First-principles data

Calculations on NbW2AgAl5 (C2) (+0.5% biaxial strain in the (100) plane) with PBEsol (remark: doubtful: it relaxed to a cell whose proportions differ from the given one's by over 8%) yield an electronic density of states near the Fermi level (within about 0.2 eV) of 0.539 states/eV per atom, a strain energy per atom of 0.413 meV per atom and a half-trace of the in-plane stress tensor (compression negative) of 0.880 GPa.
Calculations on SrIr2B2 (Fddd) (+4.5% biaxial strain in the (001) plane) with PET-OMAD-S (machine-learned potential) yield a strain energy per atom of 42.64 meV per atom and a half-trace of the in-plane stress tensor (compression negative) of 9.994 GPa.